With r2SCAN+U, we obtain for ScVO3 (R-3) a ρ$_{calc}$ of 4.37 g/cm³ and an energy relative to the most stable decomposition products of 46 meV per atom. Calculations on neodymium iron silicide (NdFeSi) (P4/nmm) with GGA-PBEsol yield a ρ$_{calc}$ of 6.86 g/cm³, an energy relative to the most stable decomposition products of -53 meV per atom and a N(E$_F$) of 0.89 per eV per atom. With LAK, we obtain for BeZnSi2P4 (I-4) a ρ$_{calc}$ of 2.91 g/cm³ and an energy relative to the most stable decomposition products of 15 meV per atom. Calculations on melilite-type Sr$_2$MgSi$_2$O$_7$ with r²SCAN yield a ρ$_{calc}$ of 3.68 g/cm³, an energy relative to the most stable decomposition products of -18 meV per atom and a cohesive energy per atom of 6.12 eV per atom. With r2SCAN+U, we obtain for FeP$_2$O$_6$ (C2/c) a ρ$_{calc}$ of 3.24 g/cm³ and an energy relative to the most stable decomposition products of -36 meV per atom. Calculations on uranium vanadium oxide (UV$_2$O$_6$) (P$\bar{3}$1m) with r²SCAN yield a ρ$_{calc}$ of 7.01 g/cm³, an energy relative to the most stable decomposition products of 1 meV per atom and a cohesive energy per atom of 6.55 eV per atom. Calculations on Ba$_3$FeSbO$_7$ (I4mm) with r²SCAN yield a ρ$_{calc}$ of 6.42 g/cm³, an energy relative to the most stable decomposition products of 2 meV per atom and a cohesive energy per atom of 5.20 eV per atom. Calculations on ordered Hf$_{0.875}$Ti$_{0.125}$O$_2$ (P1) with HSE yield a ρ$_{calc}$ of 9.73 g/cm³ and an energy relative to the most stable decomposition products of 46 meV per atom. Calculations on magnesium vanadium oxide (Mg$_3$VO$_6$) (R$\bar{3}$) with r²SCAN yield a ρ$_{calc}$ of 3.51 g/cm³, an energy relative to the most stable decomposition products of 218 meV per atom, a cohesive energy per atom of 5.21 eV per atom and a N(E$_F$) of 0.58 per eV per atom. Calculations on intermetallic HfBe$_5$ (P6/mmm) with r²SCAN yield a ρ$_{calc}$ of 6.11 g/cm³, an energy relative to the most stable decomposition products of -19 meV per atom, a cohesive energy per atom of 4.48 eV per atom and a N(E$_F$) of 0.25 per eV per atom. Measurements on it find a density of 6.006 g/cm³ (X-ray density). Calculations on CaZnOS (P6$_3$mc) with r²SCAN yield a ρ$_{calc}$ of 3.69 g/cm³, an energy relative to the most stable decomposition products of 5 meV per atom and a cohesive energy per atom of 4.43 eV per atom. When it is measured, the density is 3.66 g/cm³ (hexagonal, calculated from lattice parameters). With r²SCAN, we obtain for scandium hafnium silicide (ScHfSi$_2$) (Amm2) a ρ$_{calc}$ of 6.68 g/cm³, an energy relative to the most stable decomposition products of 17 meV per atom, a cohesive energy per atom of 5.80 eV per atom and a N(E$_F$) of 0.37 per eV per atom.